Calculated properties

Tl2InTaS5 (space group P21/m) was studied in r²SCAN, where its volume equals 24.4 Å^3/atom.
O7 Si2 W1 (space group C2) was studied in r²SCAN+rVV10, where its volume equals 12.7 Å^3/atom.
Ag1 Cu2 O4 (space group I4₁/a) (double counting: following, bands: r2scan, kelvin: 600) was studied in r²SCAN+DMFT at 600 K, paramagnetic, where its charge gap of the paramagnetic DMFT solution equals 0.0 eV, its largest dynamically screened local magnetic moment along a single axis in the paramagnetic phase (DMFT) equals 0.52 μ_B and its largest equal-time local moment along one axis in DMFT equals 0.85 μ_B.
Ag1 F5 Fe1 (space group C2/c) was studied in r²SCAN+U, where its calculated lowest direct bandgap equals 1.23 eV.